Calculated properties

La₂AuIn [P4/mmm]; r²SCAN; occupation n_5s per In atom 1.2; mean energy of the filled indium 5s states measured from the Fermi level -5.26 eV; occupation n_5p per In atom 2.0; mean energy of the filled indium 5p states measured from the Fermi level -1.39 eV